Simulation summary

Crystal, Case, Functional, Remark, Result
"HfO2(-111) (monoclinic, clean surface)", "surface Hf atom (bonded to 6 O, and to Cl of the adsorbate; 1.2 Å below the adsorbate-free surface's top heavy atom; one of 2 alike) beside the adsorbed product of the step HfCl3* → HfCl2* + Cl* (earlier: HfCl4 dissociates at its bond to Cl), adsorbate coverage of 0.76 per nm²", PBEsol ΔSCF on r²SCAN+rVV10 geometries, "its lab check passed, but had no case like this; the product may have lower forms; less sure for a transition metal in a compound", hafnium 4f7/2 core-electron binding energy shift (ΔCEBE) from the same level in the substrate 0.14 eV
α-cristobalite SiO2(101) surface with 4.9 single silanol groups per nm², "Hf atom (in Br2H2HfN; bonded to N and 2 Br, and to 2 O of the surface) of the adsorbed product of the step O-HfBr3* + NH3 → O-HfBr2(NH2)* + HBr (earlier: HfBr4 binds at O-H and loses Br as HBr), adsorbate coverage of 0.61 per nm²", r²SCAN ΔSCF on r²SCAN+rVV10 geometries, not checked against measurements; the product may have lower forms; less sure for a transition metal in a compound, XPS chemical shift of Hf 4f7/2 vs. Hf bonded to 4 Br in HfBr4(g) -0.99 eV; initial-state contribution to the Hf 4f7/2 core-level shift relative to Hf bonded to 4 Br in gas-phase HfBr4 -0.71 eV; screening contribution to the Hf 4f7/2 binding energy shift with respect to Hf bound to 4 Br atoms in gaseous HfBr4 -0.28 eV
"hydroxylated α-Al2O3(0001), with 15.3 bridging OH per nm²", "Hf atom (in Cl2HHfO; bonded to O and 2 Cl, and to 3 O of the surface) of the adsorbed product of the step O-HfCl3* + H2O → O-HfCl2(OH)* + HCl (earlier: HfCl4 binds at O-H and loses Cl as HCl), coverage 0.73 per nm²", HSE06 ΔSCF on r²SCAN+rVV10 geometries, not checked against measurements; the product may have lower forms; less sure for a transition metal in a compound, XPS chemical shift of Hf 4f7/2 vs. Hf bonded to 4 Cl in HfCl4(g) -3.38 eV
bare MgO(100) surface, "Hf atom (bonded to 4 Cl, and to O of the surface) of intact adsorbed HfCl4, adsorbate coverage of 0.71 per nm²", HSE06 ΔSCF on r²SCAN+rVV10 geometries, "not checked against measurements; a bond of the surface opens; less sure, as electrons probably drifted into a level that the hole pulls down; less sure for a transition metal in a compound", XPS chemical shift of Hf 4f7/2 vs. Hf bonded to 4 Cl in HfCl4(g) -2.48 eV